| Compound | Case | Theory | Remark | Ti 2p3/2 CLS relative to the substrate component [eV] |
|---|---|---|---|---|
| clean TiN(100) | surface Ti atom (bonded to 5 N, and to O of the adsorbate; 0.1 Å below the adsorbate-free surface's top heavy atom) beside intact adsorbed AlMe2(OiPr), surface coverage 0.86 nm⁻² | RPBE ΔSCF on r2SCAN+rVV10 geometries | its lab check passed, but had no case like this | 0.16 |